Crystal; Symmetry; Case; Method; Result; experimental value
Hf3Au2C2; R-3m; -; r2SCAN; "density 14.43 g/cm³; energy above competing phases 29 meV/atom; cohesive energy 6.73 eV/atom; states at Fermi level 0.26 per eV per atom"; -
HfRuIn; I4mm; -; r2SCAN; "density 11.10 g/cm³; energy above competing phases 111 meV/atom; cohesive energy 5.49 eV/atom; states at Fermi level 0.46 per eV per atom"; -
GaAl3Sb2As2; P-4m2; -; r²SCAN+rVV10; "density 4.40 g/cm³; energy above competing phases 30 meV/atom; cohesive energy 3.63 eV/atom"; -
Ba2La8Al2O2N3; P4/mmm; -; r2SCAN; "density 5.89 g/cm³; energy above competing phases 180 meV/atom; cohesive energy 4.94 eV/atom; states at Fermi level 0.49 per eV per atom"; -
CuZrNS; R-3m; -; r2SCAN; "density 5.85 g/cm³; energy above competing phases 43 meV/atom; cohesive energy 5.61 eV/atom"; -
NaTa2N3; P63/mmc; -; r2SCAN; "density 10.06 g/cm³; energy above competing phases 123 meV/atom; cohesive energy 6.30 eV/atom"; -
Mn4Sb2O9; Pbcn; -; r²SCAN+U; "density 5.63 g/cm³; energy above competing phases 27 meV/atom"; -
MnO2; Pbcn; -; r²SCAN+U; "density 5.28 g/cm³; energy above competing phases 18 meV/atom"; MnO2 (β, P42/mnm): density = 5.03 g/cm³
TeO3; R-3m; -; r2SCAN; "density 5.08 g/cm³; energy above competing phases 38 meV/atom; cohesive energy 3.60 eV/atom"; TeO3 (α): density = 5.07 g/cm³
MgGaAlO4; Imma; -; r2SCAN; "density 4.43 g/cm³; energy above competing phases 35 meV/atom; cohesive energy 5.58 eV/atom"; -
Pb2BiO2I2F; P4/nmm; -; r²SCAN+rVV10; "density 8.05 g/cm³; energy above competing phases 73 meV/atom; cohesive energy 3.63 eV/atom"; -
Fe3AlSi2; P4/mmm; -; r2SCAN; "density 6.58 g/cm³; energy above competing phases 18 meV/atom; cohesive energy 4.76 eV/atom; states at Fermi level 0.51 per eV per atom"; -
β-ZrSi; Cmcm; -; r2SCAN; "density 5.62 g/cm³; energy above competing phases -103 meV/atom; cohesive energy 6.15 eV/atom; states at Fermi level 0.24 per eV per atom"; ZrSi (phase not stated): density = 5.56 g/cm³ (X-ray)
Ge39TcTe8Se32; P1; -; r2SCAN; "density 5.35 g/cm³; energy above competing phases 97 meV/atom; cohesive energy 3.32 eV/atom; states at Fermi level 0.00 per eV per atom"; -
Ag2WO4; P21/c; no spin; r2SCAN; "density 8.12 g/cm³; cohesive energy 4.99 eV/atom"; Ag2WO4 (high-temperature, Pnn2): density = 7.88 g/cm³
MoZn4In8Sn3Sb15Te; Cm; -; r²SCAN+rVV10; "density 5.71 g/cm³; cohesive energy 2.85 eV/atom; states at Fermi level 0.051 per eV per atom"; -
Bi3In3O2F14; Pc; -; r²SCAN+rVV10; "density 7.26 g/cm³; energy above competing phases 59 meV/atom; cohesive energy 4.09 eV/atom"; -
TaAgAl; Cmme; -; r2SCAN; "density 10.41 g/cm³; energy above competing phases 68 meV/atom; cohesive energy 4.96 eV/atom; states at Fermi level 0.33 per eV per atom"; -
Ag3Al5S9; P1; -; r²SCAN+rVV10; "density 3.45 g/cm³; energy above competing phases 59 meV/atom; cohesive energy 4.24 eV/atom"; -
Na2Y2Hg3; R-3m; -; r²SCAN+rVV10; "density 7.84 g/cm³; energy above competing phases 112 meV/atom; cohesive energy 2.20 eV/atom; states at Fermi level 0.61 per eV per atom"; -
TaIr2; Pnma; non-spin-polarized; r2SCAN; "density 20.47 g/cm³; cohesive energy 8.08 eV/atom; states at Fermi level 0.476 per eV per atom"; -
KB3CN2; Cmcm; -; r2SCAN; "density 2.03 g/cm³; energy above competing phases -33 meV/atom; cohesive energy 6.13 eV/atom"; -
Cs7CuPt4Br8Cl16; Cmm2; -; HSEsol; "density 4.39 g/cm³; energy above competing phases 27 meV/atom"; -
Sr2AuO3; C2/m; -; r²SCAN+rVV10; "density 7.30 g/cm³; cohesive energy 4.86 eV/atom"; -